Computed values

When ordered LaCuGe0.5Si0.5 (#187) is calculated with r2SCAN meta-GGA, the average interband dielectric loss factor ε″ over the 800–2500 nm band is 24.
When Fe2O4Zn (franklinite, Fd-3m) is measured, the formation enthalpy is -1171.9 kJ/mol, or -1.7352 eV/atom (298 K). We ran r2SCAN+U on Fe2O4Zn (#160) and found that its formation energy is -1.69 eV/atom.